Simulation summary

According to r²SCAN ΔSCF on r²SCAN+rVV10 geometries, a C atom (bonded to 3 H and C; one of 6 alike) of intact adsorbed 2,2,6,6-tetramethyl-3,5-heptanedione (enol) on hydroxylated monoclinic HfO2(-111), with 2.3 terminal OH and 2.3 bridging OH per nm² (coverage 0.57 per nm²) (remark: its lab check passed, but had no case like this; at best metastable, as a reacted form is lower) has a C 1s core-level binding energy (CLBE, from the surface's pre-adsorption vacuum level, aligned to one measured peak) of 290.12 eV.
At the HSE06 ΔSCF on r²SCAN+rVV10 geometries level, a C atom (bonded to 3 H and C; one of 6 alike) of intact adsorbed Al(iPr)3 on α-cristobalite SiO2(101) surface with 4.9 single silanol groups per nm² (coverage 0.61 per nm²) (remark: its lab check passed, but had no case like this) shows a C 1s core-level binding energy (CLBE, from the surface's pre-adsorption vacuum level, aligned to one measured peak) of 289.23 eV.
According to HSE06 ΔSCF on r²SCAN+rVV10 geometries, a C atom (in C2H6N; bonded to 3 H and N; one of 4 alike) of the adsorbed product of the step Hf(NMe2)3* → Hf(NMe2)2* + NMe2* (earlier: Hf(NMe2)4 dissociates at its bond to NMe2) on clean anatase TiO2(101) (coverage 0.86 per nm²) (remark: its lab check passed, but had no case like this; the product may have lower forms) has a C 1s core-level binding energy (CLBE, from the surface's pre-adsorption vacuum level, aligned to one measured peak) of 290.58 eV.
At the PBEsol ΔSCF on r²SCAN+rVV10 geometries level, a C atom (in C10H14IrO4; bonded to 3 H and C; C-C 1.52 Å; one of 2 alike) of the adsorbed product of the step O-H* + Ir(acac)3 → O-Ir(acac)2* + Hacac on hydroxylated α-Al2O3(0001) surface with 15.3 bridging OH groups per nm² (coverage 0.73 per nm²) (remark: its lab check passed, but had no case like this; the product may have lower forms) shows a C 1s core-level binding energy (CLBE, from the surface's pre-adsorption vacuum level, aligned to one measured peak) of 288.96 eV.